- diamond cubic silicon, complex of interstitial vanadium and substitutional Au, charge 0, spin 1, about C3v symmetry, nucleus: V with 9 Si at 2.46 to 2.75 Å and 1 Au at 2.58 Å, part of the defect and with the most spin: HSE06 (remark: transition-metal guests' couplings missed their lab check; the orbital term is left out, and may be large) A_iso(⁵¹V) -116 MHz, ⁵¹V anisotropic hyperfine coupling constant b (A_∥ = A_iso + 2b) -20.5 MHz